Computed values

Formula & Space group & Case & Method & Remark & Result \\
\hline
AuCu4Zn4 & I4/mmm, #139 & - & SevenNet-l3i5 (machine-learned potential) & - & elastic stiffness c44 14.55 GPa; ν_VRH 0.433; longitudinal sound velocity vl (polycrystalline) 3.835 km s⁻¹; S-wave velocity of the polycrystalline material 1.319 km s⁻¹; Debye temperature derived from elastic moduli 186.9 K \\
Zr2SeS & Pc & - & HSE03 & - & reflectivity at 589 nm 47.45 %; refractive index at 589 nm 3.249; imaginary refractive index (589 nm) 2.584 \\
Ag3TeSeS2F & Cm, #8 & - & HSE & - & formation energy -0.38 eV atom⁻¹ \\
ZrCuGa & P-6m2 & Sc substituting for Zr (site 1 of 2), 1 in 12 & r²SCAN & - & energy of substitution -0.03 eV \\
ScZrGa4(010) & Imm2, #44 & 13.1 Å slab & r²SCAN & - & near-Fermi-level density of states (DOS, window half-width ≈ 0.2 eV) 0.505 states/eV per atom \\
TaTi2O6 & P-31m, #162 & - & SevenNet-0 (machine-learned potential) & - & elastic stiffness c44 98.11 GPa; ν_VRH 0.329; longitudinal sound velocity vl (polycrystalline) 7.331 km s⁻¹; S-wave velocity of the polycrystalline material 3.700 km s⁻¹; Debye temperature derived from elastic moduli 557.7 K \\
Cs2Rb2HgBi2 & R-3m, #166 & - & r²SCAN & - & effective mass of electrons 0.26 m_e \\
Nb5W4Al & P4/mmm, #123 & neutral vacant W site (14-fold site), pure-element reservoirs, 40-atom supercell & optPBE-vdW & doubtful: it includes the strain energy of another functional's geometry & ΔEf 2.60 eV \\